Simulation summary

Crystal & System & Theory & Remark & Log10 of the defect's diffusivity in cm²/s (charge +1, at 100 °C) & Log10 of the defect's diffusivity in cm²/s (charge +1, at 200 °C) & Log10 of the defect's diffusivity in cm²/s (charge +1, at 300 °C) & Log10 of the defect's diffusivity in cm²/s (charge +1, at 400 °C) \\
\hline
H_i in a-In-Ga-O (In:Ga = 1:1) & mean over samples & DD-PBE0 + transition-state theory with r²SCAN prefactors & a learned potential made the glass; the activation energy is too high, to judge by measurements & -20.5 & -16.3 & -13.6 & -11.8 \\